DFT results

Calculations on hexagonal InN2STi4 (space group P-6m2) (+1.2% (11-20) biaxial strain) with HSEsol yield a calculated band-gap energy of 0.00 eV. Calculations on monoclinic AuCl3 (space group P21/c) (+0.75% (001) biaxial strain) with rev-vdW-DF2 yield a calculated smallest direct gap of 1.124 eV.